| crystal | symmetry | case | method | remark | result |
|---|---|---|---|---|---|
| ZrSe2 | Fm-3m | - | rSCAN | doubtful | average DOS within approximately ±0.2 eV of the Fermi level 0.267 states/eV per atom |
| rutile-type NiF2 | - | +1.6% biaxial strain in the (001) plane | r2SCAN meta-GGA | - | net magnetization 0.00 μ_B/atom |